When [Ru(C2H3O2)2(H2O)4] in water (octahedral, singlet, ligand bound by 2 carboxyl O; ligand, in any protonation state: acetate) is calculated with B3LYP-D4/C-PCM with 12 explicit outer waters, the mean ruthenium–carboxyl oxygen bond length is 2.115 angstrom, the mean Ru–O(aqua) distance is 2.156 angstrom, the number of H-bonds donated to outer-shell waters is 6 and the H-bond count with outer waters (solute as acceptor) is 9.